First-principles data

Calculations on the (110) surface of Mg4Sc3Ag in P4/mmm (12.3 Å film) with GGA-PBEsol yield an E_surf of 1.1 J/m2. With r2SCAN meta-GGA, we obtain for Al3Ga6As5TeSb3 in Cm, No. 8 (two dopants in close proximity) a d_min(Te–Te) of 4.135 Å. Calculations on zinc on the magnesium site in Rh3MgB in C2, No. 5 (1 out of 6) with r2SCAN+SOC yield a near-Fermi-level density of states (DOS, window half-width ≈ 0.4 eV) of 0.628 states/eV per atom. With r2SCAN+D3(BJ)+SOC, we obtain for tantalum on the calcium site (16-fold site) in Ga9Pt2Ca3 in C2/m, No. 12 (1 out of 6) a near-Fermi-level density of states (DOS, window half-width ≈ 0.4 eV) of 0.290 states/eV per atom. Calculations on a Zr3Mg(001) slab in Pmmn, No. 59 (11.0 Å thin film) with HSE06 hybrid DFT yield a near-Fermi-level density of states (DOS, window half-width ≈ 0.2 eV) of 0.608 states/eV per atom. With GGA-PBEsol, we obtain for the (100) surface of NaBeP in P4/nmm (13.1 Å film) an E_vac − E_CBM of 2.3 eV. Calculations on a Nb9Ta2(001) slab in C2/m, No. 12 (12.4 Å thin film) with HSEsol (remark: doubtful: it includes the strain energy of another functional's geometry) yield an E_surf of 2.8 J/m2. Calculations on a CuPdSrAsSb(100) slab in P4/nmm, No. 129 (6.8 Å thin film) with r2SCAN meta-GGA yield an E_surf of 0.7 J/m2. With HSE06 hybrid DFT, we obtain for a Sn3K2Te5(010) slab in C2/m, No. 12 (9.0 Å thin film) a mean NN distance of 2.986 Å, a slab thickness between the outermost nuclei of 7.545 Å and a closest atom–atom distance of 2.727 Å. With PBEsol+DMFT, we obtain for AgTi2 in I4/mmm, No. 139 a largest long-lived d-shell local moment in the paramagnetic state of 0.110 Bohr magnetons, an instantaneous d-shell moment (maximum over sites) of 1.679 Bohr magnetons and a quasiparticle mass renormalization of 1.184. With MS1, we obtain for a sheet of Ti2Sn3Se10 in C2/m (2 layers) (remark: doubtful: the cells may differ in a second way, such as a distortion that only some of them made, so their differences needn't come from the stated change) a near-Fermi-level density of states (DOS, window half-width ≈ 0.2 eV) of 0.221 states/eV per atom. Experiment gives bulk AlAu2 (phase not stated) a band gap of 0 eV (metallic, no gap). With HSE06 hybrid DFT, we obtain for an AlAu2(010) slab in Cmc21, No. 36 (8.9 Å thin film) a calculated energy gap of 0.0 eV. With GGA-PBEsol, we obtain for the neutral copper vacancy in Cu2LaF8 in I422, No. 97 (33-atom cell, μi = μi(pure element)) a formation energy E_f of 5.5 eV. Calculations on W substituting for Zr (site 1 of 2) in ScHfZr6 in P-6m2 (1 in 18) with PET-OMat-S (machine-learned potential) yield a ΔE_sub of 1.3 eV. Calculations on the (110) surface of HfTa4C5 in I4/mmm (8.9 Å film) with r2SCAN meta-GGA yield a work function of 3.4 eV. Calculations on Cr2CaSe4 in P2/m, No. 10 with PBEsol+DMFT yield a largest long-lived d-shell local moment in the paramagnetic state of 3.262 Bohr magnetons and an instantaneous d-shell moment (maximum over sites) of 3.464 Bohr magnetons.